Compound	Symmetry	Case	Functional	Surface energy σ [J m⁻²]
Ag20Bi3RuF32	I-4	(100) surface	r²SCAN	0.5
Cs8PdI6	I4/mmm	(114)-oriented surface	r2SCAN+rVV10	0.2
Ga2Al2C	R-3m	(0001) surface	r²SCAN	1.3
ZnSb2O6	P42/mnm	(100) surface	r²SCAN	1.3
BiSn5Se6	Amm2	(13-1)-oriented surface	rev-vdW-DF2	0.4
Hf3Zr4TaC4N4	I4/mmm	(110)-oriented surface	r²SCAN	1.7
B33 nickel titanium	-	(110)-oriented surface, no spin	r²SCAN	2.3
Li7BaBi	P3m1	(10-13)-oriented surface	GGA-PBEsol	0.4